Computed values

harmonic transition-state theory on optB88-vdW//rev-vdW-DF2 run on dissociation of adsorbed CFO into adsorbed CF and O on Mo(110) (remark: the same calculation in rev-vdW-DF2 missed its lab check on barriers) finished: log10 of the forward rate constant in s⁻¹ (200 °C) = 9.9, log10 of the forward rate constant in s⁻¹ (300 °C) = 10.4, log10 of the forward rate constant in s⁻¹ (400 °C) = 10.8, log10 of the backward rate constant in s⁻¹ (300 °C, per site at unit coverages) = -3.6
harmonic transition-state theory on optB88-vdW//rev-vdW-DF2 run on the reaction CH2C(CH)O* → CH2CO* + CH* on Ir(111) (remark: the same calculation in rev-vdW-DF2 missed its lab check on barriers) finished: log10 of the forward rate constant in s⁻¹ (200 °C) = 8.3, log10 of the forward rate constant in s⁻¹ (300 °C) = 9.1, log10 of the forward rate constant in s⁻¹ (400 °C) = 9.7, log10 of the backward rate constant in s⁻¹ (300 °C, per site at unit coverages) = 3.5